Calculated properties

BaS2 (Cmmm), (100) surface, 8.6 Å film by DFT-PBE => ionization energy 3.40 eV
Si2CGe (Pmn21), (100) surface, 6.7 Å film by DFT-PBEsol (remark: doubtful: it includes the strain energy of another functional's geometry) => specific surface energy 0.90 J m⁻²
triclinic Co₃RhAg₂Cu₂ (P1, no. 1) by DFT-PBEsol => volumetric mass density 10.14 g/cm³, average nearest-neighbor distance 2.486 Å, cell parameter a 4.495 Å, b lattice parameter 5.242 Å, c 5.300 Å, mean Co–neighbor distance (12 nearest neighbors) 2.608 Å
monoclinic CoNi₄Cu (Cm, no. 8) by DFT-PBE => net magnetic moment μ 0.68 μB per atom
(112̄0) hexagonal KCaCO₃F surface (P6̄m2, no. 187), 12.9 Å film by DFT-PBE => E_vac − E_CBM 1.78 eV
Ba2FeNbO6 (Amm2) by r2SCAN+rVV10 (remark: not the ground state) => average DOS within approximately ±0.4 eV of the Fermi level 0.104 states/eV per atom, spin polarization near the Fermi level -46.39 %, max. atomic spin moment m_s 3.800 μ_B
rhombohedral La₂NiZnO₆ (R3̄, no. 148), neutral vacant Zn site (VZn), 40-atom cell by DFT-PBEsol => net magnetic moment of the simulation cell (spin only) 2.001 μ_B, max. atomic spin moment m_s 0.126 μ_B
orthorhombic lead(II) oxide (Pmn2₁, no. 31), ultrathin sheet, 2 layers by rev-vdW-DF2 => E_vac − E_CBM 2.77 eV
monoclinic Mg₅ZnGaAl₃O₁₂ (Cm, no. 8) by MACE-MPA-0 (machine-learned potential) => V/N 11.0 Å3/atom
orthorhombic Na₄Pd₃AuPb₄ (C222, no. 21) by DFT-PBE (remark: doubtful: it includes the strain energy of another functional's geometry) => formation energy from the elements -0.25 eV/atom
(112̄0) rhombohedral In₄NP₂As surface (R3m, no. 160), 4.0 Å film by DFT-PBEsol => ionization energy 5.41 eV
BeSe (P63mc), Bi substituting for Se, under -3% of biaxial strain in the (0001) plane, 1 in 18 by DFT-PBEsol => cell parameter a 3.511 Å, c 6.120 Å, average distance from the dopant site to its 4 nearest neighbors 2.397 Å, relative variation of the volume per atom 1.379 %
Zn7CdS4Se3Te (Pm) by DFT-PBE => volumetric mass density 4.745 g/cm³, average nearest-neighbor distance 2.424 Å, cell parameter a 6.988 Å, b lattice parameter 4.037 Å, c 13.39 Å, β (conventional cell) 99.94 °
(111) cubic AuIn₂ surface (Fm3̄m, no. 225), 7.5 Å film by DFT-PBEsol => average nearest-neighbor distance 2.827 Å, film thickness measured between the outermost atomic centers 5.654 Å, closest atom–atom distance 2.824 Å
trigonal W₂Mo₂S₇Se (P3m1, no. 156), neutral vacant Mo site (VMo) (site 1 of 2), 36-atom cell, from the pure elements by rev-vdW-DF2 => E_f 6.66 eV
(100) tetragonal LaPd₂Sb₂ surface (P4/nmm, no. 129), 4.6 Å film by rev-vdW-DF2 => average DOS within approximately ±0.2 eV of the Fermi level 0.581 states/eV per atom